NaBaTiNbO$_{6}$ in R3m, #160 by r²SCAN → enthalpy of formation -3.06 eV atom⁻¹
Nb2MoRh in P42/mmc by r²SCAN → calculated energy gap 0.00 eV
NaCrHfTe$_{4}$ (sodium chromium hafnium telluride) in Cm, #8 by r²SCAN → net magnetic moment μ 0.00 μB per atom
Tl$_{2}$AgAsS$_{4}$ in C2/c, #15 by HSE → calculated energy gap 2.39 eV
Cs$_{3}$BiCl$_{6}$ (cesium hexachlorobismuthate(III)) in P4$_{2}$/m, #84 by r2SCAN+rVV10 → net magnetic moment μ 0.00 μB per atom
Cs$_{2}$TlF$_{5}$ (cesium thallium fluoride) in P4/mmm, #123 by G0W0 with spin-orbit coupling → calculated energy gap 6.81 eV
H$_{2}$SiO in P$\bar{1}$, #2, scheme: MBD, parts: molecules by PBE+MBD → atomic volume (PBE+MBD) 12.30 Å3/atom, lattice energy E$_{latt}$ at the PBE+MBD level 79.9 kJ mol⁻¹
MnV2O4 in I41/a, pair: Mn V by a learned potential, in random cells that it relaxed and DFT didn't → chemical ordering energy from an ML potential on its own optimized structures, without DFT reoptimization 89 meV atom⁻¹